Computed values

At the r2SCAN level, CaLaNiN2 [Cmcm, no. 63] shows a total magnetic moment per atom of 0.1 Bohr magnetons per atom.

At the r2SCAN+U level, Ca4Mn3O7 [R-3m, no. 166] shows a theoretical electronic band gap of 3.2 eV.